{"compound": "Cu(111) (clean) vs. a-SiO2 (4.1 OH nm⁻²)", "system": "initial uptake of (cyclopentadienyl)tris(dimethylamido)hafnium after the inhibitor (dimethylamino)trimethylsilane (100 Pa; a full layer wherever it stays), partial pressure of the precursor: 10 Pa", "method": "transition-state theory on rev-vdW-DF2//r2SCAN+rVV10 (no better than guessing on published processes)", "remark": "this method missed its lab check on sticking probabilities; first steps on ideal surfaces, not a film's selectivity; one patch of a glass that a learned potential made; the slab has a lower form; this approach missed its lab check on selectivity; uptake on Cu(111) may be too high; uptake on SiO2 is rough", "orders of magnitude by which uptake on Cu(111) is faster than on SiO2 at 150 °C": 32.4, "orders of magnitude by which uptake on Cu(111) is faster than on SiO2 at 250 °C": 26.7}